Computed values

compound & space group & functional & remark & net spin moment [μ_B/atom] \\
\hline
LiRaBi & P6₃/mmc, #194 & r2SCAN+rVV10 & - & 0.00 \\
Mg₂SiS₄ & Fd-3m, #227 & r2SCAN meta-GGA & - & 0.00 \\
BiBeI₄ & P422, #89 & r2SCAN+rVV10 & - & 0.00 \\
Li4CuCl5 & C2/m & r2SCAN meta-GGA & - & 0.00 \\
Cs6NaSbPo & P-6 & r2SCAN+rVV10 & - & 0.00 \\
alpha-ThSi₂ & - & r2SCAN meta-GGA & - & 0.00 \\
LiV4O4F & P21/m & r2SCAN+rVV10 & - & 0.00 \\
MoO₂(HPO₄)·H₂O & P2₁/m, #11 & r2SCAN+D4 & - & 0.00 \\
La₃Sb₂Te & Immm, #71 & r2SCAN meta-GGA & - & 0.00 \\
Mg₃TeO₆ & R3, #146 & DFT (PBE) & - & 0.00 \\
LiCo₃O₄ & P-3m1, #164 & r2SCAN+U & - & 0.00 \\
V₂F₇ & C2/c, #15 & r2SCAN+U & - & 0.00 \\
Li₂MnCl₄ & Imma, #74 & r2SCAN+U & - & 0.00 \\
K2FeO4 & C2/m & r2SCAN meta-GGA & - & 0.00 \\
LiBaBi & P6₃/mmc, #194 & r2SCAN meta-GGA & - & 0.00 \\
LiVN2 & Fdd2 & r2SCAN+rVV10 & - & 0.00 \\
SiC & Cmc2₁, #36 & r2SCAN meta-GGA & - & 0.00 \\
K₃Ag(CN)₃ & P-1, #2 & DFT (PBEsol) & - & 0.00 \\
Na3Gd3Mg2S8 & C2 & DFT (PBE) & - & 0.44 \\
NiVO3 & Pnma & r2SCAN+rVV10 & - & 0.00 \\
NdHg₆As & P4/nmm, #129 & r2SCAN meta-GGA & 4f moments left out & 0.00 \\
TiTaNb₃Os₃ & Pmma, #51 & r2SCAN meta-GGA & - & 0.00 \\
CaGeBr₄ & R-3m, #166 & r2SCAN+rVV10 & - & 0.00 \\
BaV(PO4)2 & C2/m & r2SCAN+rVV10 & - & 0.00 \\
Sc₂Mg₅TiNi₂ & P4/mmm, #123 & DFT (PBE) & - & 0.00 \\
CaLaAs & I4/mmm, #139 & r2SCAN+rVV10 & - & 0.00 \\
W₄Co₂Ni₃Be₃ & Amm2, #38 & r2SCAN meta-GGA & - & 0.39 \\
Li₂MgGe & P6₃/mmc, #194 & DFT (PBE) & - & 0.00 \\
K₃NbO₂(O₂)₂ & Fmm2, #42 & r2SCAN+rVV10 & - & 0.00 \\
CoFe₄AlO₈ & P-1, #2 & r2SCAN+U & - & 0.14 \\
MgAg₂In & Fm-3m, #225 & r2SCAN meta-GGA & - & 0.00 \\
Sc₃TiAs₂S₂ & P4/mmm, #123 & r2SCAN meta-GGA & - & 0.00 \\